First-principles data

PBEsol gives Pb_Ge in rhombohedral Co₃GePdSi₃ (R3) (substituted fraction x = 1/4) a substitution energy of 2.42 eV.

PBEsol gives the (100) surface of TiVO4 (Cmmm) (6.4 Å film) a surface energy of 0.34 J/m².